Computed values

Cs₂AgCuO₂ (C2/m)
functional: DFT-PBE
mean atomic volume: 29 Å3/atom

yttrium monoaluminate (YAlO₃) (R3̄c), (112̄0) face, film thickness 10.5 Å
functional: DFT-r2SCAN
surface energy γ: 1.5 J m-2

B-ditantalum pentoxide, neutral Ta vacancy defect (Vac_Ta), 28-site supercell, μ_Ta at the Ta-rich limit
functional: PET-OMat-S+D3(BJ) (machine-learned potential)
formation enthalpy: 13.3 eV

L12 Pd₃Pt (Pm3̄m), neutral Pd antisite on the Pt site (Pd_Pt), calculated in a cell of 32 atoms
functional: vdW-DF-cx
D(E) averaged from about 0.4 eV below to about 0.4 eV above EF: 1.547 states/eV per atom